Calculated properties

compound & case & method & remark & net areal density of Ir atoms added per cycle at 400 °C [atoms/nm²] \\
\hline
deposition of iridium on Ir(111) by thermal ALD cycles of Ir(CF3COCHCOCF3)(CO)$_{2}$/NH$_{3}$ & doses: 10 Pa for 2 s then 100 Pa for 10 s, with 5 s purges, hfac: hexafluoroacetylacetonate & a mean-field microkinetic model on r2SCAN+rVV10//rev-vdW-DF2 (worse than guessing on published processes) & this model missed its lab check; the model has no sink for the precursor's carbon, so any that stays limits growth; self-limited growth & 3.6 \\